Simulation summary

Crystal, Space group, Case, Functional, Remark, Result
Ge, -, "As on a lattice site complexed with As on a lattice site, expt. lattice, Q = 0", r2SCAN, -, Bader charge of Ge (mean over 3 atoms 2.7 Å from the defect's centre) 0.10 e; Bader charge of Ge (mean over 3 atoms 3.7 Å from the defect's centre) 0.10 e; Bader charge of Ge (mean over 3 atoms 4.4 Å from the defect's centre) 0.03 e; Bader charge of Ge (mean over 2 atoms 4.5 Å from the defect's centre) 0.00 e; Bader charge of Ge (mean over 3 atoms 5.0 Å from the defect's centre) 0.01 e
β-Ga2O3, -, "substitutional Ge impurity at the Ga site complexed with a substitutional N impurity at the O site, charge 0, on the Ga site with 4 O at 1.84 to 1.87 Å and the O site with 4 Ga at 1.87 to 2.07 Å, atom: Ge with 1 N at 1.79 Å and 3 O at 1.79 to 1.80 Å, part of the defect", r2SCAN, -, Bader charge of Ge (ground state) 2.32 e
alpha-quartz GeO2, -, "substitutional Si impurity at the Ge site, charge 0, atom: Ge with 4 O at 1.74 to 1.76 Å, 3.1 Å from the defect", r2SCAN, -, Bader charge of Ge (ground state) 2.53 e; change in the Bader charge of Ge (from the perfect crystal) 0.01 e
α-quartz SiO2, -, "substitutional F impurity at the O site complexed with a substitutional Ge impurity at the Si site, charge +1, atom: Ge with 3 O at 1.69 to 1.70 Å and 1 F at 1.95 Å, part of the defect", r2SCAN, -, Bader charge of Ge (ground state) 2.56 e
SiC, No. 186, "Ge_C substitutional defect at a (0001) double Shockley SF (DSSF) with (6,2) stacking, 4H, Zhdanov sequence towards the Si face, q = 0", r2SCAN (VASP), -, Bader charge of Ge (on the site nearest the fault plane) -1.9 e; shortest Ge-Si distance (on the site nearest the fault plane) 2.159 Å; displacement of Ge off its site (on the site nearest the fault plane) 0.01 Å; Bader charge of Ge (far from the fault) -1.9 e; shortest Ge-Si distance (far from the fault) 2.163 Å; displacement of Ge off its site (far from the fault) 0.02 Å
"Si0.5Ge0.5(100)-(2×1), with one H on each dimer atom", -, "surface Ge atom (bonded to H, 2 Si and Ge; level with the surface's top heavy atom; one of 2 alike)", r2SCAN on r2SCAN+rVV10 geometries, one random arrangement of the alloy, "Bader charge of Ge (ground state) 0.11 e; Bader charge of Ge (with the core hole, counting its charge) -0.39 e"